| Compound | Symmetry | Case | Theory | E_vac − EF [eV] |
|---|---|---|---|---|
| (103) tetragonal Ni2ZnSi surface | P4/mmm, no. 123 | spin polarisation off | r²SCAN | 4.65 |
| BaEuO2 | R-3m | (0001) surface | r²SCAN | 2.58 |
| (113) tetragonal Sc5Ti2Al13 surface | P4/mmm, no. 123 | - | r²SCAN | 4.02 |
| (111) cubic Nb3V surface | Fm-3m, no. 225 | - | r²SCAN+rVV10 | 3.82 |
| (112) tetragonal Zr4NiGe surface | I422, no. 97 | spin polarisation off | GGA-PBEsol | 3.68 |
| (010) orthorhombic Na2Pd2Sb surface | Cmce, no. 64 | - | r²SCAN+rVV10 | 2.69 |
| (10-1) monoclinic MgHf2Ti3N6 surface | C2/m, no. 12 | - | r²SCAN | 2.34 |
| TiReSi4 | P4/mmm | (111) surface | r²SCAN | 3.92 |